[PBEsol] Rh3In (P63/mmc): density of states within about 0.4 eV of the Fermi level = 1.076 states/eV per atom
[r2SCAN] Sn2Ni2Sb (P-1): density of states within about 0.4 eV of the Fermi level = 0.433 states/eV per atom